| compound | space group | system | method | remark | energy change of the overall reaction per etched atom [eV] |
|---|---|---|---|---|---|
| SnF₄ (bulk) | I4/mmm | etch reaction SnF4(s) + DME(g) → SnF4(DME)(g) (DME = 1,2-dimethoxyethane) | r²SCAN+rVV10 | - | 0.43 |
| ScF₃ (100) facet at its site of sixfold coordination | - | reaction Sc* + 3 F* + CH3OH(g) → Sc vacancy + ScF2(OCH3)(g) + HF(g) at a top Sc atom (originally bonded to 6 F), surface area of 1.62 nm² per cell | ωB97M-V//r²SCAN+rVV10 | r2SCAN+rVV10 missed its lab check on which materials etch; includes a rearrangement of the surface; the vacancy's form may be peculiar to r2SCAN+rVV10 | 5.07 |
| β-ZrF₄(100) plus one ZrF₄ formula unit | - | reaction Zr* + 4 F* + 2 NMe3(g) → ZrF4(NMe3)2(g) at the added Zr atom (originally bonded to 6 F), surface area of 1.54 nm² per cell | HSE06-D3(BJ)//r²SCAN+rVV10 | not checked against measurements | -0.32 |
| AlF₃ in amorphous form | - | reaction Al* + 3 F* + CO(g) → Al vacancy + AlF3(CO)(g) at a top Al atom (originally bonded to 5 F), surface area of 1.39 nm² per cell | ωB97M-V//r²SCAN+rVV10 | not checked against measurements; one site of one small amorphous model | 3.58 |
| LaCl3(10-10) | - | reaction La* + 3 Cl* + NH3(g) → La vacancy + LaCl2(NH2)(g) + HCl(g) at a top La atom (originally bonded to 8 Cl), 1.96 nm² cell | ωB97M-V//r²SCAN+rVV10 | r2SCAN+rVV10 missed its lab check on which materials etch | 6.77 |
| F-covered monoclinic ZrO₂(1̄11), 18.0 F atoms/nm² | - | reaction Zr* + 4 F* + 2 SiH4(g) → Zr vacancy + ZrH2F2(g) + 2 SiH3F(g) at a top Zr atom (originally bonded to 6 F; already out on the surface, 6.4 Å from its lattice site), rebuilt surface, 1.33 nm² simulation cell | RPBE//r²SCAN+rVV10 | r2SCAN+rVV10 missed its lab check on which materials etch; the surface has many rebuilt forms, and lower ones may exist; the surface is metastable, as it has a lower form | 3.30 |
| (111)-oriented CdF₂ surface | - | reaction Cd* + 2 F* + SiBr4(g) → Cd vacancy + CdFBr(g) + SiFBr3(g) at a top Cd atom (originally bonded to 7 F), surface area of 1.50 nm² per cell | r²SCAN+rVV10 | this method missed its lab check on which materials etch | 3.14 |
| fluorinated α-Al2O3(0001), with 10.2 F per nm² | - | reaction Al* + 3 F* + 2 CH3COOH(g) → Al vacancy + AlF(CH3COO)2(g) + 2 HF(g) at a top Al atom (originally bonded to 3 F and 3 O), in a rebuilt form of the surface, 1.37 nm² cell | rev-vdW-DF2//r²SCAN+rVV10 | r2SCAN+rVV10 missed its lab check on which materials etch; the surface has many rebuilt forms, and lower ones may exist | 3.78 |
| (011̄2)-oriented InF₃ surface | - | reaction In* + 3 F* + 2 Htfac(g) → In vacancy + InF(tfac)2(g) + 2 HF(g) (tfac = trifluoroacetylacetonate) at a top In atom (originally bonded to 6 F), surface area of 1.17 nm² per cell | rev-vdW-DF2//r²SCAN+rVV10 | r2SCAN+rVV10 missed its lab check on which materials etch | 3.30 |
| ZnF₂ (bulk) | P42/mnm | etch reaction ZnF2(s) + Hdmae(g) → ZnF(dmae)(g) + HF(g) (dmae = 2-dimethylaminoethoxide) | RPBE//r²SCAN+rVV10 | only r2SCAN+rVV10 has a lab check's verdict | 1.24 |
| GaF₃(011̄2) at its fivefold site | - | reaction Ga* + 3 F* + 2 C2H6(g) → Ga vacancy + GaF(C2H5)2(g) + 2 HF(g) at a top Ga atom (originally bonded to 5 F), surface area of 2.01 nm² per cell | r²SCAN+rVV10 | this method missed its lab check on which materials etch | 6.51 |
| HfF₄(100) with a single extra HfF₄ formula unit | - | reaction Hf* + 4 F* + 2 HNMe2(g) → HfF2(NMe2)2(g) + 2 HF(g) at the added Hf atom (originally bonded to 6 F), surface area of 1.52 nm² per cell | RPBE//r²SCAN+rVV10 | r2SCAN+rVV10 missed its lab check on which materials etch | 2.31 |
| NiCl₂ (bulk) | R-3m | etch reaction NiCl2(s) + 2 CH3COOH(g) → Ni(CH3COO)2(g) + 2 HCl(g) | rev-vdW-DF2//r²SCAN+rVV10 | only r2SCAN+rVV10 has a lab check's verdict; a structure isn't fully relaxed; another spin state is close in energy | 1.98 |
| (110)-oriented NiF₂ surface | - | reaction Ni* + 2 F* + PMe3(g) → Ni vacancy + NiF2(PMe3)(g) at a top Ni atom (originally bonded to 5 F), surface area of 1.20 nm² per cell | r²SCAN+rVV10 | not checked against measurements; a structure isn't fully relaxed; another spin state is close in energy | 4.01 |
| (010)-oriented YF₃ surface | - | reaction Y* + 3 F* + 3 HCOOH(g) → Y vacancy + Y(HCOO)3(g) + 3 HF(g) at a top Y atom (originally bonded to 8 F), surface area of 1.66 nm² per cell | HSE06-D3(BJ)//r²SCAN+rVV10 | r2SCAN+rVV10 missed its lab check on which materials etch | 5.34 |